Compound, Symmetry, System, Theory, Remark, Result
amorphous In-Ga-Zn oxide (In:Ga:Zn = 5:1:6), -, "Zn atom (bonded to 4 O; 3.13 Å from the defect) at interstitial H (charge -1; as H on metal; nearest metals Zn at 1.7 Å, In at 2.0 Å, In at 2.8 Å, In at 3.0 Å and Zn at 3.1 Å)", LAK on r2SCAN geometries, such values missed their lab check; a learned potential made the glass; usually not the lowest form at this charge, quadrupole coupling C_Q of ⁶⁷Zn 18.3 MHz
Cl segregant at the N-terminated Rh(111)/TiN(111) coincidence interface, -, "one solute atom per 1.00 nm², matched at 16:13 surface cells, rotated by 13.9°, TiN strained by -0.4% and -0.4%", RPBE, "the same calculation in r2SCAN missed its lab check; an idealized interface, with no sites tried inside the TiN", Rice-Wang change in the work of separation per solute atom (negative if embrittling) (solute on the Rh fracture surface) -3.31 eV
(10-14) facet of NiCl2, -, "reaction Ni* + 2 Cl* → Ni vacancy + NiCl2(g) at a top Ni atom (originally bonded to 5 Cl), 1.44 nm² cell", ωB97M-V//r2SCAN+rVV10, not checked against measurements, desorption energy of the etch product 3.47 eV
α-cristobalite SiO2(101) with 4.9 single Si-OH groups per nm², -, "reaction O-AlMe(OiPr)* + O → O-Al(OiPr)(CH2)* + OH (hydrogen abstraction by a radical; following O-H* + AlMe2(OiPr) → O-AlMe(OiPr)* + CH4; the grafted Al is bonded to one O and one OH of the surface), 1.63 nm² cell", HSE06-D3(BJ)//r2SCAN+rVV10, not checked against measurements, "adsorption energy before reaction (negative if bound) -0.04 eV; reaction energy (from the separated reactants to the separated products) -0.07 eV; reaction energy (from the separated reactants to the adsorbed products, before desorption) -0.25 eV; desorption energy of the gaseous product 0.18 eV"
Lu2Au, Pnma, "r2SCAN structure, axes b < a < c", r2SCAN+SOC, -, "product ρλ of resistivity and mean free path (constant mean free path, along a) 61.2 ×10⁻¹⁶ Ω m²; product ρλ of resistivity and mean free path (constant mean free path, along b) 30.3 ×10⁻¹⁶ Ω m²; product ρλ of resistivity and mean free path (constant mean free path, along c) 43.3 ×10⁻¹⁶ Ω m²; product ρλ of resistivity and mean free path (constant mean free path, from the conductivity's mean over directions) 41.4 ×10⁻¹⁶ Ω m²"
polar orthorhombic (Pca21) HfO2 with N on 3.12% of the anion sites and compensating vacancies on 1.56% of the O sites, -, "(001) film at +2% biaxial strain, Hf32O61N2 cell, single domain, axis 1 the long one and 3 along the polarization as counted from fluorite", r2SCAN, not checked against measurements, elastic constant C44 86 GPa; elastic constant C55 68 GPa; elastic constant C66 103 GPa
interface model of orthorhombic Hf0.5Zr0.5O2(100) on a-SiO2, -, "interstitial H (charge +1; 2.2 Å into the orthorhombic Hf0.5Zr0.5O2 from the interface; nearest its centre are H at 0.0 Å, O at 1.0 Å and O at 1.8 Å) in a stack", PBEsol on HSE06 geometries, atoms' shifts narrowly missed their lab check; one small model of the interface; the alloy is an ordered stand-in, "initial-state O 1s binding-energy shift caused by the defect (one atom 3.4 Å from the defect's centre, the 2nd highest in value of 3 sorts there) 0.24 eV; initial-state O 1s binding-energy shift caused by the defect (one atom 3.4 Å from the defect's centre, the highest in value of 3 sorts there) 0.33 eV; initial-state O 1s binding-energy shift caused by the defect (one atom 3.5 Å from the defect's centre) 0.11 eV"
wurtzite GaN with Zn on 6.25% of the cation sites and W on 2.08% of the cation sites, -, "stress-free, one quasi-random Ga44Zn3WN48 cell, single domain", HSE06, not checked against measurements, "piezoelectric constant e33 0.71 C/m²; piezoelectric constant e31 -0.42 C/m²; piezoelectric constant e15 -0.27 C/m²; piezoelectric constant e31,f of a clamped film -0.60 C/m²"
"SiH(NMe2)3 adsorbed on bare Si0.5Ge0.5(100), with buckled dimers (p(2×2))", -, "coverage 0.82 per nm², intact", r2SCAN+rVV10, one random arrangement of the alloy, net Bader charge on the adsorbate -0.10 e; vacuum level shift on adsorption -1.40 eV
reaction step from MoO2Cl2* and BH2* to MoO2Cl* and BH2Cl* on the Mo(111) facet, -, -, RPBE//rev-vdW-DF2, this method puts whole depositions too far uphill, reaction energy (each species adsorbed separately) 0.31 eV
gas-phase reaction SiH3N(C(CH3)(NCH(CH3)2))(CH(CH3)2) → SiHN(C(CH3)(NCH(CH3)2))(CH(CH3)2) + H2, -, -, transition-state theory on CCSD(T)//PBE0-D3(BJ) with Lindemann falloff, the same calculation in ωB97M-V missed its lab check on main-group rates, "log10 of the rate constant in s⁻¹ (300 °C, in 100 Pa of N2) -8.2"
"hydroxylated MgO(111), with 13.1 bridging OH per nm², after adsorbing 6.6 HF per nm²", -, 0.92 nm² cell, RPBE//r2SCAN+rVV10, "a rebuilt layer, which a real surface needn't reach", shift of the vacuum level from the unmodified surface (against the potential deep in the slab) 2.01 eV
"e + AlH(SH) → SH + AlH+ + 2e (dissociative ionization, gas phase)", -, -, ωB97M-V//ωB97X-D3(BJ), not checked against measurements, thermochemical threshold energy at 0 K 10.69 eV
CHCHCHCHCHC* fragmentation step giving CHCHCH* + CHCHC* on a TiN(100) slab with an N/Ti mixed termination, -, -, optB88-vdW//rev-vdW-DF2, not checked against measurements, reaction energy (each species adsorbed separately) 1.28 eV
mono-Cl-terminated Si(100)-(2×1) (one Cl bonded to each dimer atom), -, "etch step (*Si)2SiCl2 + HCl(g) → (*Si)SiCl3 + *SiH (HCl breaking the Si-Si back bond; once the site has reacted with 1 Cl2), 1.18 nm² cell", transition-state theory on rev-vdW-DF2//r2SCAN+rVV10, r2SCAN+rVV10 missed its lab check on barriers; includes the strain of a crowded layer, "log10 of the rate of crossing the barrier in s⁻¹ (from the gas at 1 Torr, per free site, 25 °C) -19.3; log10 of the rate of crossing the barrier in s⁻¹ (from the gas at 1 Torr, per free site, 250 °C) -10.0; log10 of the rate of crossing the barrier in s⁻¹ (from the gas at 1 Torr, per free site, 600 °C) -4.9; log10 of the rate constant of crossing the barrier in s⁻¹ (from the adsorbed state, 25 °C) -12.9; log10 of the rate constant of crossing the barrier in s⁻¹ (from the adsorbed state, 250 °C) -2.8"
amorphous Si3N4 with 4.3 NH2 and 4.3 NH per nm², -, "reaction N-H* + Hf(NMe2)4 → N-Hf(NMe2)3* + HNMe2 (Hf(NMe2)4 = tetrakis(dimethylamido)hafnium) at a full inhibitor layer of trichloro(propyl)silane (bound by Si(nPr)Cl3 + H* → SiC3H7Cl2* + HCl; 2.6 per nm²), 1.16 nm² cell, gas at 10 Pa", transition-state theory on r2SCAN+rVV10, not checked against measurements; an unconfirmed saddle; its edge-sharing tetrahedra may be unusually reactive; one patch of a glass that a learned potential made; the separated products may be too high; the slab has a lower form; with estimated vibrations, "log10 of the net rate per site in s⁻¹, ignoring competing reactions (150 °C) -27.2; log10 of the net rate per site in s⁻¹, ignoring competing reactions (250 °C) -23.3; log10 of the net rate per site in s⁻¹, ignoring competing reactions (350 °C) -20.6"